Computed values

K₂SrCd₂O₄ (C2/m, No. 12) by r²SCAN+D3(BJ)-ATM → cell volume per atom 18.4 Å³/atom
RbSnCl₂I (P1̄, No. 2), neutral Rbᵢ defect, 30-atom host supercell by PBEsol → calculated largest gap near EF 1.611 eV, calculated highest occupied to lowest unoccupied eigenvalue gap 0.180 eV
Mg₂MnO₃ (C2/m, No. 12), Li_Mg defect, 1-in-8 replacement by r²SCAN+rVV10 (remark: doubtful: it includes the strain energy of another functional's geometry) → substitutional energy 1.33 eV
CuAl2-type Ta₂Ni (I4/mcm, No. 140), vanadium on the nickel site, 1-in-8 replacement by r²SCAN → length of lattice vector a 6.208 Å, cell parameter along the c axis 4.869 Å, average bond length at the dopant site (10 nearest neighbors) 2.630 Å, relative change in volume per atom 1.155 %
Hf₃Zr₃TiN₇ (I4mm, No. 107) by rev-vdW-DF2 → electronic density of states near the Fermi level (within about 0.4 eV) 0.348 states/eV per atom
La₃YSb₄ (Cmmm, No. 65), Sc_Y defect, 1-in-4 replacement by HSE06 → electronic density of states near the Fermi level (within about 0.4 eV) 0.094 states/eV per atom
(100)-oriented BiMnO₃ surface (Pnma, No. 62), t_film = 8.4 Å by r²SCAN → conduction band minimum below the vacuum level 4.76 eV
(010)-oriented Ga₃Al₂P₅ surface (Imm2, No. 44), t_film = 9.6 Å by HSE06 → calculated bandgap energy 1.68 eV
RuBi₂O₆ (C2/m, No. 12), Se_Bi defect (8-fold site), 1-in-8 replacement by r²SCAN+rVV10 → substitutional energy 2.39 eV
(0001)-oriented EuOF surface (R3̄m, No. 166), t_film = 6.4 Å by r²SCAN → ionization potential 6.09 eV
In4AlP4Sb (Cm), (11-20) surface, 6.3 Å film by r²SCAN+D3(BJ) → ionization potential 5.25 eV
TiCoPtCu (Pmmm, No. 47), Cd_Cu defect, 1-in-8 replacement by HSE06 → electronic density of states near the Fermi level (within about 0.4 eV) 0.317 states/eV per atom
HfAuIn (I4/mmm, No. 139) by PET-OMat-S (machine-learned potential) → cell volume per atom 22.3 Å³/atom
Mn2Rh3Si (Cmmm), (010) surface, 12.6 Å film by PBEsol → average nearest-neighbor distance 2.501 Å, film thickness (nucleus to nucleus) 10.73 Å, min. internuclear distance 2.437 Å
Be₂Ag₄SiGeTe₈ (Amm2, No. 38) by PET-OMat-S (machine-learned potential) → bulk modulus B0 44 GPa
ZnCuW₂S₈ (C2, No. 5) by rev-vdW-DF2 → E_f -0.41 eV per atom
Zr5Sn3 (P63/mcm) by HISS → electronic density of states near the Fermi level (within about 0.4 eV) 0.425 states/eV per atom
Sc₂HfIr₂ (P3̄m1, No. 164), neutral Bᵢ defect, supercell size: 45 atoms, reference: pure elements by LDA (remark: doubtful: it includes the strain energy of another functional's geometry) → defect formation energy 1.03 eV
FePdTe₄ (P2/m, No. 10) by PBEsol → length of lattice vector a 5.321 Å, unit-cell parameter b 3.807 Å, cell parameter along the c axis 6.798 Å, crystal density 8.115 g/cc, average nearest-neighbor distance 2.549 Å, mean separation ⟨d⟩ between palladium and its 6 closest neighbors 2.691 Å
InAl₃B₄As₈ (Cm, No. 8), neutral As_B defect (site 2 of 4), 48-atom host supercell by r²SCAN → mean radial displacement of the defect's first coordination shell (positive outward) 0.331 Å, maximum displacement of a host atom from its unrelaxed position 0.386 Å
Ge₃Te₄, thin (001)-oriented layer, ~12 Å thick, outermost Te replaced by S by PBEsol → WF 5.20 eV
V₃PO₇ (R3m, No. 160) by PBEsol → elastic constant C44 72.72 GPa, largest atomic spin magnetic moment 1.577 μB, Voigt-Reuss-Hill Poisson ratio ν_VRH 0.380, aggregate compressional wave velocity VP 7.466 km s⁻¹, polycrystalline shear wave velocity 3.282 km s⁻¹, elastic-constant Debye temperature TD 488.8 K
(110)-oriented PdAu₈ surface (I4/mmm, No. 139), t_film = 18.2 Å by SOGGA (remark: doubtful: it includes the strain energy of another functional's geometry) → surface energy per unit area 1.36 J m-2
Sn (P4₃2₁2, No. 96) by HSE06 (remark: doubtful: two programs disagree under PBEsol) → average nearest-neighbor distance 2.865 Å, length of lattice vector a 6.803 Å, cell parameter along the c axis 7.957 Å, mean separation ⟨d⟩ between tin and its 4 closest neighbors 2.875 Å
ScGe₃ (Cmcm, No. 63), neutral Nᵢ defect, supercell size: 32 atoms, chemical potential limit: Sc-rich by r²SCAN → defect formation energy 0.60 eV
Ba₃SnO (Imma, No. 74), neutral V_O defect, supercell size: 30 atoms, reference: pure elements by r²SCAN → defect formation energy 6.52 eV
Ag₂Ga₂Se₃Te (C2, No. 5), S_Se defect (site 1 of 2), 1-in-12 replacement by PET-OMat-S (machine-learned potential) → substitutional energy -0.07 eV
Ti₄CuGaN₂ (P6̄m2, No. 187), neutral Cuᵢ defect, 32-atom host supercell by LDA → electronic density of states near the Fermi level (within about 0.4 eV) 0.594 states/eV per atom
(101̄0)-oriented TiCo₃ surface (P6₃/mmc, No. 194), t_film = 10.9 Å by r²SCAN (remark: doubtful) → WF 4.78 eV
As₂Te₃, freestanding sheet by HSE06 → calculated largest gap near EF 0.938 eV, calculated highest occupied to lowest unoccupied eigenvalue gap 0.938 eV
(100)-oriented Fe₅Ni₇ surface (C2/m, No. 12), t_film = 15.8 Å by r²SCAN → electronic density of states near the Fermi level (within about 0.2 eV) 0.712 states/eV per atom, electron spin polarization in an energy window around EF -48.61 %, largest atomic spin magnetic moment 3.264 μB
Ti₂Te₅Se (Pm, No. 6) by LDA → electronic density of states near the Fermi level (within about 0.4 eV) 0.363 states/eV per atom